Simulation summary

polar orthorhombic (Pca21) ZrO2 with Mg on 3.12% of the cation sites and W on 3.12% of the cation sites, stress-free, one quasi-random Zr30MgWO64 cell / DFT-LDA / mean static dielectric constant at fixed strain 25.1 / static relative permittivity ε_r along the long axis a at constant strain 21.7 / low-frequency dielectric constant along [010], clamped cell 27.1 / static dielectric tensor component ε_33 at fixed strain, with 3 along the polar axis c 26.5